Fe-Rh-Pt compound Fe2Rh2Pt5 (Fmmm), (001) facet, 11.5 Å film; r2SCAN; surface energy 2.23 J/m²
Ta-Ru-Au compound TaRuAu (I4mm), (110) facet, 4.7 Å film; WC (remark: doubtful: it includes the strain energy of another functional's geometry); surface energy 1.95 J/m²